Calculated properties

We ran r2SCANh on Ag₂CdSiSSe₃ (Cm) and found that its cell volume per atom is 24.7 Å^3/atom.

We ran r²SCAN on K2SrMgP2 (P-4m2) and found that its cell volume per atom is 30.1 Å^3/atom.